First-principles data

Crystal & Theory & Remark & 0 K thermochemical threshold energy [eV] \\
\hline
gas-phase electron-impact dissociative ionization Si(O)H(OH) + e⁻ → OH⁺ + Si(O)H + 2e⁻ & CCSD(T)//ωB97X-D3(BJ) & not checked against measurements & 18.36 \\